| Formula | Symmetry | Method | CIELAB lightness L* | a* value | b* value | CIELAB chroma |
|---|---|---|---|---|---|---|
| niobium | P63/mmc | r2SCAN meta-GGA | 84 | -1 | 3 | 3 |
| Nb4CoP | P4/mcc | r2SCAN meta-GGA | 82 | -2 | 3 | 4 |
| Pt7InBi2P2 | I4/mmm | r2SCAN meta-GGA | 84 | -1 | 1 | 2 |
| YPt2In2 | P-3m1 | r2SCAN meta-GGA | 80 | 2 | 3 | 3 |
| Ba2Pd5Au12 | R-3m | r2SCAN meta-GGA | 77 | 0.00 | 2 | 2 |
| Sc5MgCu4 | P4/mmm | r2SCAN meta-GGA | 75 | -2 | 18 | 18 |
| Hf2ZnGe4 | Cmcm | r2SCAN meta-GGA | 79 | 1 | 3 | 3 |
| La2Rh3CuP4 | P-4m2 | r2SCAN meta-GGA | 67 | 7 | -1 | 7 |
| YCo2Ga2B | P4/mmm | r2SCAN meta-GGA | 69 | 5 | -1 | 5 |
| ScMgGa | P63/mmc | r2SCAN meta-GGA | 74 | 6 | 7 | 9 |
| rock-salt ytterbium monoselenide | Fm-3m | r2SCAN+rVV10 | 47 | 6 | 0.00 | 6 |
| MnPd4PtAs | P4/mmm | r2SCAN meta-GGA | 82 | 1 | 3 | 3 |
| BaScV2O8 | P-3m1 | r2SCAN meta-GGA | 38 | -4 | 0.00 | 4 |
| Sr2Ag3Sn6 | P-62m | r2SCAN meta-GGA | 82 | 6 | -2 | 6 |
| AcIrAsO | P4/nmm | r2SCAN meta-GGA | 64 | -7 | 1 | 7 |
| Mg3Pt12Si | P4/mmm | r2SCAN meta-GGA | 84 | -1 | 1 | 2 |
| Sc5PdPt2 | Pbam | r2SCAN meta-GGA | 74 | 3 | 13 | 13 |
| Hf3NiCu2Al3 | P-62m | r2SCAN meta-GGA | 78 | 1 | 1 | 1 |
| Sr2PdAl3 | R-3m | r2SCAN meta-GGA | 84 | -1 | 9 | 9 |
| Rh5Ir3 | Pmm2 | r2SCAN meta-GGA | 92 | -1 | 2 | 3 |
| Cu3Ag | P4/mmm | r2SCAN meta-GGA | 86 | 3 | 8 | 9 |
| Ti3Ta2B6 | Cmmm | r2SCAN meta-GGA | 76 | 2 | 4 | 5 |
| Zr4AsN3 | P63/mmc | r2SCAN meta-GGA | 87 | -2 | 10 | 10 |
| MnIrAl2 | I4/mmm | r2SCAN meta-GGA | 78 | -5 | 6 | 8 |
| RbNaTl4 | P6/mmm | r2SCAN meta-GGA | 85 | -1 | 11 | 11 |
| LaPdZn2Ga | Imm2 | r2SCAN meta-GGA | 79 | 4 | 3 | 5 |
| ordered Mg0.5Zn1.5Cu | P63/mmc | r2SCAN meta-GGA | 87 | 2 | -5 | 5 |
| MnCoRh4Ga2 | P4/mmm | r2SCAN meta-GGA | 79 | 0.00 | 1 | 1 |
| YRhBC | P4/nmm | r2SCAN meta-GGA | 73 | 1 | -1 | 2 |
| CuZr2Se4 | Fd-3m | r2SCAN meta-GGA | 68 | -1 | 14 | 14 |
| MgAu5Te | P4/mmm | r2SCAN meta-GGA | 82 | 0.00 | 3 | 3 |
| Ca2PdPt3Ga4 | P-4m2 | r2SCAN meta-GGA | 85 | -2 | 9 | 9 |